DFT results

Calculations on the (110) IrNiO<sub>4</sub> surface [I4<sub>1</sub>md, no. 109] (6.6 Å film) with PBEsol+DMFT yield a maximum dynamically screened moment of a d shell in the paramagnetic state of 0.638 μB, a largest equal-time local magnetic moment of any d shell of 1.420 μB and a quasiparticle mass renormalisation of 1.321. Calculations on Al<sub>3</sub>CuMo<sub>2</sub> [P6<sub>3</sub>/mmc, no. 194] with PBEsol+DMFT yield a maximum dynamically screened moment of a d shell in the paramagnetic state of 0.156 μB, a largest equal-time local magnetic moment of any d shell of 1.796 μB and a quasiparticle mass renormalisation of 1.147. Calculations on N substituting for C (9-fold site) in TiCrC [P-62m] (1 in 9) with PBEsol+DMFT yield a maximum dynamically screened moment of a d shell in the paramagnetic state of 0.591 μB and a largest equal-time local magnetic moment of any d shell of 1.980 μB. With PBEsol+DMFT, we obtain for the (010) AgCuO<sub>2</sub> surface [P2<sub>1</sub>/c, no. 14] (4.9 Å film) a maximum dynamically screened moment of a d shell in the paramagnetic state of 0.489 μB, a largest equal-time local magnetic moment of any d shell of 0.867 μB and a quasiparticle mass renormalisation of 2.417. Calculations on NbPt<sub>12</sub>Ti<sub>2</sub>V [I4/mmm, no. 139] with PBEsol+DMFT yield a maximum dynamically screened moment of a d shell in the paramagnetic state of 2.284 μB and a largest equal-time local magnetic moment of any d shell of 2.677 μB. With PBEsol+DMFT, we obtain for the (001) Ni<sub>3</sub>P surface [Cmcm, no. 63] (6.6 Å film) a maximum dynamically screened moment of a d shell in the paramagnetic state of 0.084 μB, a largest equal-time local magnetic moment of any d shell of 1.001 μB and a quasiparticle mass renormalisation of 1.437. Calculations on the (100) surface of RhCoP [P4/nmm] (3.5 Å film) with PBEsol+DMFT yield a maximum dynamically screened moment of a d shell in the paramagnetic state of 0.472 μB, a largest equal-time local magnetic moment of any d shell of 1.445 μB and a quasiparticle mass renormalisation of 1.630. Calculations on Pd substituting for Ag (next to 5 Ag, 4 Sc and 1 Ti) in ScTiAg4 [P4/mmm] (1 in 16) with PBEsol+DMFT yield a maximum dynamically screened moment of a d shell in the paramagnetic state of 0.664 μB and a largest equal-time local magnetic moment of any d shell of 1.793 μB. With PBEsol+DMFT, we obtain for substitutional Ti on the Zr site (Ti<sub>Zr</sub>) (site 1 of 2) in ordered ZrIn<sub>0.5</sub>Al<sub>0.5</sub> [I-4m2, no. 119] (1 in 18) a maximum dynamically screened moment of a d shell in the paramagnetic state of 0.192 μB and a largest equal-time local magnetic moment of any d shell of 1.654 μB. With PBEsol+DMFT, we obtain for CoRb<sub>2</sub>Se<sub>2</sub> [Ibam, no. 72] (remark: not the ground state) a maximum dynamically screened moment of a d shell in the paramagnetic state of 2.856 μB and a largest equal-time local magnetic moment of any d shell of 2.887 μB. With PBEsol+DMFT, we obtain for Nb substituting for Ta in Sr2TaRuO6 [Fm-3m] (1 in 4) a maximum dynamically screened moment of a d shell in the paramagnetic state of 0.857 μB and a largest equal-time local magnetic moment of any d shell of 1.383 μB. Calculations on Ir<sub>4</sub>Ni [I4/m, no. 87] with PBEsol+DMFT yield a maximum dynamically screened moment of a d shell in the paramagnetic state of 0.177 μB, a largest equal-time local magnetic moment of any d shell of 1.063 μB and a quasiparticle mass renormalisation of 1.176. Calculations on the (100) surface of Co2Zn2Ga [P4/mbm] (11.8 Å film) with PBEsol+DMFT yield a maximum dynamically screened moment of a d shell in the paramagnetic state of 0.874 μB, a largest equal-time local magnetic moment of any d shell of 1.499 μB and a quasiparticle mass renormalisation of 2.239. With PBEsol+DMFT, we obtain for MoPt<sub>2</sub>Se<sub>5</sub>Te [Cm, no. 8] a maximum dynamically screened moment of a d shell in the paramagnetic state of 0.112 μB and a largest equal-time local magnetic moment of any d shell of 1.774 μB. Calculations on Fe2Pt5Ge [Pbam] with PBEsol+DMFT yield a maximum dynamically screened moment of a d shell in the paramagnetic state of 2.808 μB and a largest equal-time local magnetic moment of any d shell of 2.949 μB. With PBEsol+DMFT, we obtain for substitutional Cr on the Ag site (Cr<sub>Ag</sub>) in AgBC<sub>4</sub>N<sub>4</sub> [P-43m, no. 215] (1 in 4) a maximum dynamically screened moment of a d shell in the paramagnetic state of 4.565 μB and a largest equal-time local magnetic moment of any d shell of 4.615 μB. With PBEsol+DMFT, we obtain for Cs<sub>2</sub>F<sub>6</sub>NaTi [Fm-3m, no. 225] a maximum dynamically screened moment of a d shell in the paramagnetic state of 0.975 μB and a largest equal-time local magnetic moment of any d shell of 1.210 μB. Calculations on substitutional Ge on the O site (Ge<sub>O</sub>) (site 1 of 2) in trirutile O<sub>6</sub>Ta<sub>2</sub>V (1 in 24) with PBEsol+DMFT (remark: not the ground state) yield a maximum dynamically screened moment of a d shell in the paramagnetic state of 2.978 μB and a largest equal-time local magnetic moment of any d shell of 3.137 μB. Calculations on LaNiRhSbSn [P4/nmm, no. 129] with PBEsol+DMFT yield a maximum dynamically screened moment of a d shell in the paramagnetic state of 0.144 μB, a largest equal-time local magnetic moment of any d shell of 1.178 μB and a quasiparticle mass renormalisation of 1.153. With PBEsol+DMFT, we obtain for L12 TaCo3 [Pm-3m] a maximum dynamically screened moment of a d shell in the paramagnetic state of 0.216 μB and a largest equal-time local magnetic moment of any d shell of 1.440 μB. Calculations on Co substituting for Fe in FeGa3 [P42/mnm] (1 in 8) with PBEsol+DMFT yield a maximum dynamically screened moment of a d shell in the paramagnetic state of 0.296 μB and a largest equal-time local magnetic moment of any d shell of 1.673 μB. Calculations on Ba<sub>3</sub>Ga<sub>3</sub>Mn<sub>3</sub>Pd<sub>2</sub>Pt [Cm, no. 8] with PBEsol+DMFT yield a maximum dynamically screened moment of a d shell in the paramagnetic state of 3.620 μB and a largest equal-time local magnetic moment of any d shell of 3.729 μB. With PBEsol+DMFT, we obtain for RhCo3Ir5 [Imm2] a maximum dynamically screened moment of a d shell in the paramagnetic state of 0.396 μB, a largest equal-time local magnetic moment of any d shell of 1.558 μB and a quasiparticle mass renormalisation of 1.350. With PBEsol+DMFT, we obtain for substitutional Ti on the Nb site (Ti<sub>Nb</sub>) (next to 2 Nb, 4 Ni and 6 Rh) in NbNiRh [Amm2, no. 38] (25% Ti) a maximum dynamically screened moment of a d shell in the paramagnetic state of 0.102 μB and a largest equal-time local magnetic moment of any d shell of 1.739 μB.